Computed values

With PBEsol on r2SCAN+rVV10 geometries, we obtain for a TiO2/GeO2 superlattice (rutile phase, (100) stacking) (1 and 1 cation planes in turn, stress-free, space group Cmmm, the ideal rutile cell's axes) (remark: this method missed its lab check) an ε_∞,aa of 5.53, a high-frequency dielectric constant along b of 5.53 and a high-frequency dielectric constant along c of 6.76.
With DFT-PBEsol, we obtain for perovskite-phase SrTiO3 (I4cm phase, (001) film, biaxial strain of -1%, a ≤ b in pseudocubic notation) (remark: the same calculation in PBEsol on the r2SCAN+rVV10 structure missed its lab check) an ε_∞,aa of 6.27, a high-frequency dielectric constant along b of 6.27 and a high-frequency dielectric constant along c of 6.00.